Q: What does r²SCAN (on a learned potential's structures, which DFT didn't relax again where its forces were small, with any size correction from that potential's own relaxations) give for scheelite-type gadolinium orthovanadate (ion: H, by: interstitial, directions: 3)?
A: The migration barrier for interstitial H in all three directions is 0.55 eV.

Task: estimate the r²SCAN (on a learned potential's structures, which DFT didn't relax again where its forces were small, with any size correction from that potential's own relaxations) result for trilithium tantalate (space group I-43m, No. 217) (ion: H, by: interstitial, directions: 3).
Answer: migration barrier for interstitial H in all three directions 0.23 eV

Q: What does r²SCAN (on a learned potential's structures, which DFT didn't relax again where its forces were small, with any size correction from that potential's own relaxations) give for the barium scandium technetium oxide Ba4Sc3TcO12 (space group R-3m, No. 166)?
A: The migration barrier for interstitial H in all three directions is 1.24 eV.